First-principles data

At the DFT-r2SCAN level, NiGeTe (P21/c) shows a Ni–Ge nearest-neighbor distance of 2.39 Å and a Ni–Te nearest-neighbor distance of 2.54 Å.
According to DFT-HSE06, CrPaSiO6 (P-31c) has a calculated smallest direct band-gap energy Eg,dir of 4.03 eV and a calculated E_gap with SO coupling of 3.85 eV.
According to DFT-r2SCAN, Sc12Co6Zn (Im-3) has an incompressibility of 73 GPa.
At the r2SCAN+rVV10 shifted to the HSE06 gap level, Na4La3CeSe8 (R-3m) shows a refractive index at 589 nm (E ⊥ c) of 2.29 and a refractive index n in the crystallographic c direction at λ = 589 nm of 2.17.
According to DFT-r2SCAN, Y2CuZn (Fm-3m) has an Y 4d PDOS per atom integrated over occupied states of 2.4, an occupied Y 4d band centre relative to EF of -1.88 eV, a Cu 3d PDOS per atom integrated over occupied states of 9.7, an occupied Cu 3d band centre relative to EF of -3.07 eV, a Zn 3d PDOS per atom integrated over occupied states of 9.9 and an occupied Zn 3d band centre relative to EF of -7.31 eV.
At the DFT-r2SCAN level, ThMn2Ge2 (I4/mmm) shows a magnetic moment of 0.0 μB per atom.
According to r2SCAN+rVV10, Mg6IrBi2 (Immm) has an Ir 5d PDOS per atom integrated over occupied states of 9.0, an occupied Ir 5d band centre relative to EF of -1.97 eV, a Bi 6s PDOS per atom integrated over occupied states of 1.9, an occupied Bi 6s band centre relative to EF of -11.18 eV, a Bi 6p PDOS per atom integrated over occupied states of 4.8 and an occupied Bi 6p band centre relative to EF of -2.66 eV.
According to DFT-r2SCAN, TlPbInF6 (Imma) has a mean atoms-in-molecules (AIM) charge on Tl of 0.92 e, a mean atoms-in-molecules (AIM) charge on Pb of 1.62 e, a mean atoms-in-molecules (AIM) charge on In of 2.18 e and a mean atoms-in-molecules (AIM) charge on F of -0.79 e.
At the DFT-r2SCAN level, K2PO3F (Pnma) shows a dE_g/dP of 127 meV/GPa, a calculated bandgap volume deformation potential αV of -4.11 eV, a calculated direct band gap deformation potential ∂Eg,dir/∂ln V of -4.11 eV and a bulk modulus −V(∂P/∂V) of 32.4 GPa.
According to DFT-r2SCAN, LaCoZn2Ga (P4/mmm) has a magnetic moment of 0.2 μB per atom.
At the r2SCAN+U level, Mn2CrO5 (P2/c) shows an elastic constant C46 of 3.9 GPa.
According to r2SCAN+rVV10, Tl3PaU3Te8 (R-3m) has an electric field gradient Vzz at Tl of -2.12 ×10²¹ V/m² and a Tl-site field-gradient asymmetry parameter of 0.46.
According to DFT-HSE06, BiAsTe3 (P21/m) has a calculated smallest direct band-gap energy Eg,dir of 1.13 eV, a calculated E_gap with SO coupling of 0.39 eV and a calculated lowest direct energy gap with spin–orbit effects of 0.53 eV.
According to DFT-r2SCAN, Hf2AgAu (Pmma) has a ⟨ε2^inter⟩ (800–2500 nm) of 15.
According to r2SCAN+U, TlPu3Br8 (R-3m) has a Tl 6s projected DOS at the Fermi level (states/eV per Tl atom) of 0.00, a Tl 6p projected DOS at the Fermi level (states/eV per Tl atom) of 0.003, a Pu 6d projected DOS at the Fermi level (states/eV per Pu atom) of 0.082, a Pu 5f projected DOS at the Fermi level (states/eV per Pu atom) of 2.22 and a Br 4p projected DOS at the Fermi level (states/eV per Br atom) of 0.023.
At the DFT-r2SCAN level, SmCrGe3 (P63/mmc) (remark: metallic, and in good metals electrons carry most of the heat) shows a bulk-to-shear modulus ratio of 1.65, a compressional wave velocity of 4.55 km/s, a shear sound velocity of 2.63 km/s, a Debye velocity of 2.92 km/s, a Debye temperature TD of 327 K and a minimum lattice thermal conductivity of 0.77 W m-1 K-1.
At the DFT-r2SCAN level, Ba2In15Sn2 (R-3m) shows a formation enthalpy of -0.2 eV/atom.
According to DFT-r2SCAN, HfZrV2As2 (I4mm) has an As 4s PDOS per atom integrated over occupied states of 1.5, an occupied As 4s band centre relative to EF of -12.60 eV, an As 4p PDOS per atom integrated over occupied states of 3.8 and an occupied As 4p band centre relative to EF of -4.78 eV.
According to DFT-r2SCAN, Sc2TiNi4Ge4 (Immm) has a mean atoms-in-molecules (AIM) charge on Sc of 1.57 e, a mean atoms-in-molecules (AIM) charge on Ti of 1.40 e, a mean atoms-in-molecules (AIM) charge on Ni of -0.40 e and a mean atoms-in-molecules (AIM) charge on Ge of -0.73 e.
At the DFT-r2SCAN level, ScMoC2 (R-3m) shows a mean Sc Bader volume of 8.8 Å^3, a mean Mo Bader volume of 11.2 Å^3 and a mean C Bader volume of 12.2 Å^3.
At the DFT-r2SCAN level, Al10Si2O19 (Pm) shows a mean atoms-in-molecules (AIM) charge on Al of 2.58 e, a mean atoms-in-molecules (AIM) charge on Si of 3.33 e and a mean atoms-in-molecules (AIM) charge on O of -1.71 e.
According to DFT-r2SCAN, Hf3TaZn2 (P4/mmm) has a formation enthalpy of -0.1 eV/atom.
At the DFT-r2SCAN level, Mg5In6Al (Immm) shows a mean atoms-in-molecules (AIM) charge on Mg of 1.44 e, a mean atoms-in-molecules (AIM) charge on In of -1.16 e and a mean atoms-in-molecules (AIM) charge on Al of -0.22 e.
At the DFT-r2SCAN level, ZrMnGe (Pnma) shows a logarithmic derivative of the magnetic moment with respect to volume of 0.84 and a bulk modulus −V(∂P/∂V) of 120 GPa.